r2SCAN+rVV10 predicts that the reaction O-H* + SnH4 → O-SnH3* + H2 (first ligand exchange) on rutile SnO$_{2}$(110), hydroxylated with 4.7 terminal OH/nm² and 4.7 bridging OH/nm² (1.29 nm² surface cell) (remark: sensitive to the slab's thickness) has a Sn-O bond length of the newly formed bond in the product of 2.05 Å.